Computed values

HSE run on paratellurite (tellurium dioxide), P incorporated on the O sublattice (remark: this charge state isn't settled) finished: closest phosphorus–oxygen distance, charge state 0 = 1.52 Å, phosphorus displacement from the lattice site in the 0 charge state = 1.83 Å
DD-RSH-CAM run on α-niobium dioxide, P in an interstitial position (remark: this charge state isn't settled) finished: closest phosphorus–oxygen distance, charge state +7 = 1.63 Å
r²SCAN run on cubic scandium oxide, P incorporated on the O sublattice finished: closest phosphorus–oxygen distance, charge state +7 = 1.52 Å, phosphorus displacement from the lattice site in the +7 charge state = 2.19 Å